PBEsol on r²SCAN geometries run on Ta₄N₅ [I4/m], interstitial manganese diffusion finished: magnetic moment of Mn (in the lowest state) = 3.43 μB
PBE0-D3(BJ)/SMD//B3LYP-D4 with no outer waters run on aqueous conversion of [Ti(C5H7O2)2(H2O)2]²⁺ (octahedral, singlet, ligand bound by 4 carbonyl O) to [Ti(C5H7O2)2(H2O)3]²⁺ (capped trigonal prismatic, singlet, ligand bound by 4 carbonyl O), balanced by liquid water; ligand, in any protonation state: acetylacetonate (remark: not checked against measurements) finished: standard Gibbs energy change at 25 °C = 24.0 kJ/mol
PBEsol on r²SCAN geometries run on monolayer of MoS2, one impact of a neutral 25 eV O atom, incident along the normal, on a line that passes 1.44 Å from S at the top and 1.89 Å from S at the top, slab at 0 K, at the moment of the greatest force on the projectile (remark: not checked against measurements; one trajectory, not a mean) finished: potential energy (relative to the slab at rest and the projectile far away) = 3.00 eV
DFT (r2SCAN) run on monoclinic zirconium oxide [P2₁/c], nitrogen substitutional on oxygen (N_O), on the O site with 3 Zr neighbours at a mean 2.09 Å, net spin 1 μB at charge +2 and 0 μB at charge +1, in a metastable form at charge +1 (remark: it has rearranged away from the named sites; one charge is never the lowest (negative U); such values missed their lab check) finished: emission width at 0 K (electron capture at charge +2) = 0.43 eV
PBEsol on HSE06 geometries run on wurtzite AlN [P63mc], Be on Al's site next to Ge on Al's site, charge +1, spin 1/2, about C1 symmetry, nucleus: Al with 4 N at 1.87 to 1.90 Å, 1.89 Å from the atom with the most spin finished: quadrupole coupling eQVzz/h of ²⁷Al = 4.79 MHz, net spin on the atom (in its Voronoi cell) = 0.000 electrons
hybrid DFT (HSE06) run on m-hafnium dioxide, interstitial tungsten (Wᵢ), net spin 1 μB at charge +1 and 0 μB at charge 0 (remark: the spin is unsure; such values missed their lab check) finished: relaxation energy (charge +1, from the geometry of charge 0) = 0.90 eV, Huang Rhys factor (charge +1, from the geometry of charge 0) = 27, effective phonon energy (charge +1, along the +1/0 configuration coordinate) = 26 meV, relaxation energy (charge 0, from the geometry of charge +1) = 0.81 eV, Huang Rhys factor (charge 0, from the geometry of charge +1) = 25, effective phonon energy (charge 0, along the +1/0 configuration coordinate) = 25 meV
HSE06 on r²SCAN geometries run on amorphous In-Zn oxide (In:Zn = 1:3), O atom (bonded to 2 In and 2 Zn; 2.89 Å from the defect) at an O vacancy holding one H (charge +1; as H on metal; the missing O was bonded to 1 In and 3 Zn; nearest metals Zn at 1.7 Å, Zn at 2.2 Å, In at 2.2 Å, Zn at 2.5 Å and Zn at 3.2 Å) (remark: such values missed their lab check; a learned potential made the glass) finished: quadrupole coupling C_Q of ¹⁷O = -3.06 MHz
HSE06 on r²SCAN+rVV10 geometries run on Hf₀.₅Zr₀.₅O₂ + 6.25 at.% La + 6.25 at.% Ta (cation basis), orthorhombic Pbca, antipolar, clamped to the polar phase's (001) plane at -2% biaxial strain, in its own lowest orientation, one quasi-random Hf14Zr14La2Ta2O64 cell (remark: not checked against measurements) finished: calculated band gap (counting any defect levels) = 5.1 eV